Compound; Space group; Theory; Lattice constant a [Å]; Lattice constant c [Å]
Cr4Ga; I4/m; r²SCAN; 6.390; 2.888
Sr2Au; I4/mcm; r²SCAN; 7.648; 7.362